First-principles data

Calculations on PbSn2SSe2 [P-3m1] with optB86b-vdW yield a volume per atom of 26.8 Å3/atom.

Calculations on RuRhTi2 [P4/mmm] with r²SCAN yield a density of states N(E) averaged over approximately EF ± 0.2 eV of 0.699 states/eV per atom and an average Fermi velocity of 4.089 10⁵ m/s.